crystal, space group, system, functional, remark, result
hexagonal Nb3S4, P63/m, "neutral S monovacancy (6-fold site), 28-atom cell", DFT-PBEsol, doubtful, D(E) averaged from about 0.4 eV below to about 0.4 eV above E_F 0.416 states/eV per atom
orthorhombic ordered SnS0.5Se0.5, Pmc21, "nanosheet, 1 layer", rev-vdW-DF2, -, ionization potential 4.63 eV
CdZnTe2, R3m, "neutral Te vacancy (next to 3 Cd and 1 Zn), 28-atom cell", revPBE, -, computed largest energy gap near the Fermi level 1.254 eV; computed energy gap between occupied and unoccupied states 1.254 eV
Hf2Se3Te, P3m1, -, DFT-r2SCAN, -, D(E) averaged from about 0.4 eV below to about 0.4 eV above E_F 0.285 states/eV per atom
KO3Br, R3m, "(11-20) surface, 14.8 Å film", DFT-PBEsol, -, ⟨d_NN⟩ 1.893 angstrom; z_max − z_min of the slab's atomic positions 13.78 angstrom; min. internuclear distance 1.666 angstrom
In4Ga2Se5S, -, "neutral Ga-on-In antisite (site 2 of 4) in a sheet, 36-atom cell", DFT-PBEsol, -, distance between the outermost atomic planes 5.377 angstrom; average outward displacement of the defect's nearest neighbors -0.159 angstrom; maximum host-atom displacement 0.179 angstrom
monoclinic ordered Ge0.375Si0.625, Pm, "neutral Ge monovacancy (site 1 of 3), 32-atom cell, Ge-rich", DFT-PBEsol, doubtful: it includes the strain energy of another functional's geometry, formation energy E_f 3.39 eV
hexagonal ordered Hf0.5Zr0.5Fe2, P-6m2, "neutral Fe monovacancy (site 3 of 3), 36-atom cell", DFT-PBEsol, -, D(E) averaged from about 0.4 eV below to about 0.4 eV above E_F 0.992 states/eV per atom; spin polarization around the Fermi energy -10.44 %; total spin moment m_s of the cell 31.93 μ_B; largest single-site spin moment (m_max) 1.956 μ_B
Ga2Al2P3Cl3, -, "slab model of the (100) surface, about 10 Å thick (on the ordered crystal's own axes), with As for the outermost P", DFT-PBE, -, ionization potential 5.34 eV
KNbO3, Amm2, -, PBE0, -, computed largest energy gap near the Fermi level 4.113 eV; computed energy gap between occupied and unoccupied states 4.113 eV
cubic ordered Cd0.75Hg0.25Te, Pm-3m, -, DFT-PBEsol, doubtful, D(E) averaged from about 0.4 eV below to about 0.4 eV above E_F 0.389 states/eV per atom
orthorhombic ordered W0.5Mo0.5, Imma, "(001) surface plane, 18.0 Å film", DFT-PBEsol, -, electron work function 4.79 eV
monoclinic ordered Hf0.5Ti0.5O2, C2/m, "(100) surface plane, 12.2 Å film", r2SCAN+D3(BJ)-ATM, -, E_vac − E_CBM 3.40 eV
rutile-type rhodium dioxide, -, -, DFT-PBE, -, D(E) averaged from about 0.4 eV below to about 0.4 eV above E_F 0.597 states/eV per atom
rhombohedral PbSnSSe, R3m, "(11-20) surface plane, 8.5 Å film", DFT-HSE06, -, computed minimum direct energy gap 1.702 eV
trigonal HfNbAlC, P-3m1, "(10-10) surface plane, 11.1 Å film", DFT-r2SCAN, doubtful: it includes the strain energy of another functional's geometry, E_surf 2.74 J/m2
Sc3PO7, R3m, "F substituting for O (4-fold site), 14.3% F", DFT-PBE, -, total spin moment m_s of the cell 1 μ_B; largest single-site spin moment (m_max) 0.202 μ_B
monoclinic Sc3Al2InN6, Cm, -, PET-MAD-S 1.6+D3(BJ) (machine-learned potential), -, cell volume per atom 10.5 Å³ per atom
trigonal PdNiSeTe, P3m1, -, DFT-PBE, -, D(E) averaged from about 0.2 eV below to about 0.2 eV above E_F 0.598 states/eV per atom; mean Fermi velocity ⟨v_F⟩ 4.264 10⁵ m/s
trigonal CoNi2Al3, P-3m1, "(10-10) surface plane, 7.0 Å film", DFT-r2SCAN, doubtful: it includes the strain energy of another functional's geometry, E_surf 2.20 J/m2
W2MoS4Se2, -, nanosheet, PET-MAD-S 1.6+D3(BJ) (machine-learned potential), -, formation enthalpy -0.82 eV atom⁻¹
orthorhombic Si2CGe, Pmn21, "(100) surface plane, 8.5 Å film", PBE+D3(BJ), -, computed E_g 0.34 eV
hexagonal tin (Sn), P63/mmc, "(0001) surface plane, 3.8 Å film, hydrogen-capped", DFT-PBEsol, -, E_vac − E_CBM 4.26 eV
hexagonal TaMoCN, P-6m2, "(11-20) surface plane, 7.3 Å film", DFT-r2SCAN, -, D(E) averaged from about 0.2 eV below to about 0.2 eV above E_F 0.462 states/eV per atom